Simulation summary

| compound | space group | method | net magnetic moment μ [μB/atom] |
|---|---|---|---|
| ZrO2 | I4/mmm | r2SCAN | 0.00 |
| Au6SeS3 | Cm | r2SCAN+D4 | 0.00 |
| Pb2(SO4)F2 | C2/m | r2SCAN+rVV10 | 0.00 |
| K2CaCdAs2 | Ibam | HSEsol | 0.00 |
| Cr3O2(BO3)2 | P-1 | PBE | 0.00 |
| Rb2Fe5O9 | P-3m1 | r2SCAN+U | 0.00 |
| Cs2Au2Se3 | C2/c | PBE | 0.00 |
| KNbCl6 | P-6c2 | r2SCAN+rVV10 | 0.00 |